Computed values

PtIn2 in Fm-3m, (311) surface, 7.7 Å film / r2SCAN+SOC / work function Φ: 4.44 eV
Sr2PdZn in R3m, rhombohedral / SevenNet-0 (machine-learned potential) / minimum optical phonon frequency ω_min at the Γ point (imaginary modes negative): 51.42 cm⁻¹
BaMgCu2 in R-3m, rhombohedral, (11-20) surface, slab thickness = 6.8 Å / TM (remark: doubtful: it includes the strain energy of another functional's geometry) / surface energy: 0.87 J m⁻²
Nb2Pd9In in P4/mmm, tetragonal / OFR2 / electronic DOS in a window of about ±0.4 eV centered on the Fermi energy: 0.781 states/eV per atom
LaZrSi in P4/nmm, tetragonal, point defect Ta_Zr, 1/8 substitution / HSE06 (remark: doubtful: it includes the strain energy of another functional's geometry) / substitution energy: 0.37 eV
BiAs3Se6 in P21/m, monoclinic / HISS+SOC / calculated electronic band gap: 0.92 eV
Pt6Zn8Al in R-3, rhombohedral / PET-OMAD-S (machine-learned potential) / bulk modulus B0: 142 GPa
Ba3Ti2O6 in I4/mmm, tetragonal, neutral point defect V_Ba (9-fold site), relative to the pure elements, supercell of 44 atoms / r2SCAN / E_form: 1.83 eV
C16 Al2Cu, point defect Ir_Cu, 25% Ir substitution / r2SCAN+SOC / electronic DOS in a window of about ±0.4 eV centered on the Fermi energy: 0.355 states/eV per atom
AgSbSe3 in C2/m, monoclinic, (100) surface, slab thickness = 6.8 Å / MS1 (remark: doubtful: it includes the strain energy of another functional's geometry) / surface energy: 0.07 J m⁻²
Y2FeCo3 in P63/mmc / optPBE-vdW / magnetic moment: 0.68 μB/atom
Co3Ni in Pmmn, orthorhombic, (100) surface, slab thickness = 6.0 Å / PBEsol+DMFT / largest paramagnetic-state d-shell local moment at long times: 1.134 μ_B / maximum instantaneous local moment of a d shell: 1.719 μ_B / quasiparticle mass renormalization: 2.765
Ti2As in P31m, trigonal / LDA / electronic DOS in a window of about ±0.4 eV centered on the Fermi energy: 0.981 states/eV per atom
Ga3AlN2P2 in Amm2, orthorhombic, neutral point defect P_Al, simulation box of 32 atoms / HSE06 / calculated width of the largest electronic gap close to EF: 0.823 eV / calculated energy gap between occupied and unoccupied states: 0.823 eV
Ba2YbTaO6 in I4/mmm, tetragonal, neutral point defect V_Ba, simulation box of 30 atoms / r2SCAN (remark: doubtful: the cells may be in different spin or electronic states, so their differences needn't come from the stated change) / total spin magnetic moment of the cell: 5 μ_B
Cr3Ir in Pm-3n, cubic, point defect Pb_Ir, 1/8 substitution / r2SCAN / electronic DOS in a window of about ±0.4 eV centered on the Fermi energy: 1.206 states/eV per atom